1. LaCeVN4 (Cmcm): r2SCAN imaginary part of the interband dielectric function at 3 eV 11, imaginary part of the interband dielectric function at 5 eV 6.7
2. C24H20Cl2CuN4O4 (P-1, No. 2): r²SCAN+rVV10 nearest-neighbour bond length d(H–O) 0.98 angstrom, nearest-neighbour bond length d(H–C) 1.08 angstrom, nearest-neighbour bond length d(N–O) 1.32 angstrom, nearest-neighbour bond length d(N–C) 1.33 angstrom, distance between nearest carbon atoms 1.35 angstrom, nearest-neighbour bond length d(Cu–O) 1.92 angstrom